DFT results

LiF (space group Fm-3m), in shear on (001) along [110], other stresses relaxed
functional: HSE06 on r2SCAN geometries
remark: the same calculation in r2SCAN missed its lab check
ideal shear strength τ_max (estimated at the strain where the r2SCAN stress peaks): 9.65 GPa

tetragonal TiAl (space group P4/mmm, no. 123), L1_0, shear on (001) along [110] with the remaining stress components relaxed to zero
functional: r2SCAN meta-GGA
remark: this method missed its lab check; run without spin, though a magnetic state lies lower at the highest stress; in r2SCAN an instability sets in before the peak
ideal shear strength (ISS) taken as the first peak in true stress: 17.9 GPa
ratio of ideal shear strength to shear modulus: 0.144

InN (space group P63mc), wurtzite structure, in shear on (10-10) along [-12-10], other stresses relaxed
functional: HSE06 on r2SCAN geometries
remark: the same calculation in r2SCAN missed its lab check
ideal shear strength τ_max (estimated at the strain where the r2SCAN stress peaks): 9.97 GPa

Ti2AlC (space group P63/mmc), MAX-phase structure, in shear on (10-10) along [-12-10], other stresses relaxed
functional: DFT (PBEsol)
remark: the same calculation in r2SCAN missed its lab check
ideal shear strength (ISS) taken as the first peak in true stress: 18.6 GPa

RuO2 (space group P42/mnm), rutile-type structure, in shear on (010) along [001], other stresses relaxed
functional: r2SCAN meta-GGA
remark: this method missed its lab check; run without spin, though a magnetic state lies lower at the highest stress; in r2SCAN an instability sets in before the peak; the crystal gives way abruptly
ideal shear strength (ISS) taken as the first peak in true stress: 28.7 GPa

orthorhombic Ag3Sn (space group Pmmn, no. 59), D0ₐ-type (b < c < a), shear on the (010) plane in the [001] direction, all other stresses relaxed to zero
functional: RPBE
remark: the same calculation in r2SCAN missed its lab check
ideal shear strength (ISS) taken as the first peak in true stress: 1.68 GPa